Compound, Case, Functional, Remark, Result
"2H-WSe₂:O (P63/mmc, [O] = 3.2×10²⁰ cm⁻³, 1% of Se sites)", "bulk layered host at its undoped r2SCAN+rVV10 lattice constants, regularly spaced neutral dopants, without spin-orbit effects", LAK on r2SCAN+rVV10 geometries, not checked against measurements, free-carrier-to-dopant ratio n_free/N_dop (carriers in host bands) 0.00
P42/mnm SnO₂ with [Se_O] = 1.7×10²¹ cm⁻³ (3.12% of O sites), "neutral dopants repeated periodically, r2SCAN lattice constants of the undoped host, site symmetry m (C_s), SOC neglected", TASK on r2SCAN geometries, "not checked against measurements; another form is close in energy, and other methods may prefer it", free-carrier-to-dopant ratio n_free/N_dop (carriers in host bands) 0.00
2H-MoTe2 (P63/mmc) with S on 1% of the Te sites (2.6×10²⁰ cm⁻³), "bulk layered crystal, periodic array of neutral dopants, at the undoped r2SCAN+rVV10 lattice, no spin-orbit coupling", TASK on r2SCAN+rVV10 geometries, not checked against measurements, free-carrier-to-dopant ratio n_free/N_dop (carriers in host bands) 0.00
"2H-WS₂:Ge (P63/mmc, [Ge] = 7.7×10²⁰ cm⁻³, 2.08% of S sites)", "bulk layered crystal, periodic neutral dopants, undoped r2SCAN+rVV10 lattice, site symmetry 3m, no SOC", LAK on r2SCAN+rVV10 geometries, "not checked against measurements; another form is close in energy, and other methods may prefer it; one dopant per cell can't show mixed charge states", free-carrier-to-dopant ratio n_free/N_dop (carriers in host bands) 0.00
β-Ga2O3 (C2/m) with Y on 8.33% of the Ga sites (3.2×10²¹ cm⁻³), "periodic array of neutral dopants, site beside 6 O, at the undoped r2SCAN lattice, no spin-orbit coupling", HSE06 on r2SCAN geometries, not checked against measurements, "free-carrier-to-dopant ratio n_free/N_dop (carriers in host bands) 0.00; computed undoped host band gap 4.151 eV; computed doped-supercell band gap (filled to empty bands, sampled k-points) 4.465 eV"
cubic SrTiO3 (Pm-3m) with Ge on 12.5% of the Ti sites (2.1×10²¹ cm⁻³), "periodic array of neutral dopants, at the undoped r2SCAN lattice, no spin-orbit coupling", r²SCAN, not checked against measurements, free-carrier-to-dopant ratio n_free/N_dop (carriers in host bands) 0.00
Si-doped rutile GeO₂ (P42/mnm) with 6.25% of the Ge sites substituted (2.2×10²¹ cm⁻³), "periodically repeated neutral dopants, lattice constants fixed at the undoped r2SCAN values, no SOC", HSE06 on r2SCAN geometries, not checked against measurements, "free-carrier-to-dopant ratio n_free/N_dop (carriers in host bands) 0.00; computed undoped host band gap 3.719 eV; computed doped-supercell band gap (filled to empty bands, sampled k-points) 3.719 eV"
silicon (space group Fd-3m) with a substitutional titanium concentration of 1.5×10²¹ atoms/cm³ (3.12 at.%), "periodically repeated neutral dopants, lattice constants fixed at the undoped r2SCAN values, no SOC", TASK on r2SCAN geometries, not checked against measurements, free-carrier-to-dopant ratio n_free/N_dop (carriers in host bands) 0.00